Task: estimate the PET-OMat-S (machine-learned potential) result for AuCs₂H₅ (space group No. 107).
Answer: formation energy -0.2 eV per atom

Task: estimate the DFT (PBEsol) result for Au2SiSe3 (space group Cmc21).
Answer: hole mass (harmonic mean over directions) 0.742 m_e

Task: estimate the DFT (PBEsol) result for W3CuAl2 (space group P2/m).
Answer: lowest optical phonon at the zone centre (negative if imaginary) -32.92 cm⁻¹

Q: What does MACE-MPA-0 (machine-learned potential) give for AuSe₂Y (space group No. 166)?
A: The lowest optical phonon at the zone centre (negative if imaginary) is 57.20 cm⁻¹.

Q: What does DFT (PBEsol) give for NaInS2 (space group R3m)?
A: The bulk modulus is 51 GPa.

Task: estimate the DFT-LDA result for AgCdKSSe (space group No. 2) (remark: doubtful: it includes the strain energy of another functional's geometry).
Answer: formation energy -0.6 eV per atom

Q: What does HSE12 give for HfTaSi2 (space group P4/mmm) (on the lattice of HfTaAl2)?
A: The density of states within about 0.2 eV of the Fermi level is 0.429 states/eV per atom.

Q: What does DFT (r2SCAN) give for AuCuK₂Se₂ (space group No. 12)?
A: The formation energy is -0.8 eV per atom.